Calculated properties

PBEsol on HSE06 geometries run on 4H-SiC in P63mc, interstitial Ti, 4H polytype, charge +1, spin 3/2, about C3v symmetry, nucleus: C with 4 Si at 1.79 to 1.89 Å, 4.0 Å from the atom with the most spin, mean of 3 alike finished: isotropic ¹³C hyperfine coupling constant = 3.62 MHz, ¹³C anisotropic hyperfine parameter b (A∥ = a + 2b) = 0.58 MHz, Voronoi atomic spin population ρ = 0.015 electrons